Calculated properties

La₂MgO₂Se₂ (P4̄m2) by r²SCAN -> maximum TSM electromechanical coupling k² 1.8 %, maximum clamped-film piezoelectric constant e31,f 0.33 C/m², maximum energy harvesting figure of merit 0.73 GPa
CdCrF₆ (R3̄) by r2SCAN+U -> shortest Cr–F distance 1.83 Å, shortest Cd–F distance 2.23 Å